First-principles data

BeCoCr4O8 (F-43m, no. 216) / r2SCAN+U / site magnetic moment (max.): 2.45 μB / μ_0M_s: 0.00 T / FM stabilisation energy against the most favourable competing order: -79 meV per magnetic atom
Li3Ni7TiO11 (P1, no. 1) / r²SCAN / site magnetic moment (max.): 1.58 μB / μ_0M_s: 0.00 T / FM stabilisation energy against the most favourable competing order: -70 meV per magnetic atom
K6AlVO6 (Cm, no. 8) / r2SCAN+U (remark: the magnetic order is undecided) / site magnetic moment (max.): 1.32 μB / μ_0M_s: 0.09 T / FM stabilisation energy against the most favourable competing order: 0.0 meV per magnetic atom
Cu3GeO4 (R3m) / r²SCAN (remark: the magnetic order is undecided) / site magnetic moment (max.): 0.28 μB / μ_0M_s: 0.12 T / abs(P(EF)): 100 % / FM stabilisation energy against the most favourable competing order: 0.0 meV per magnetic atom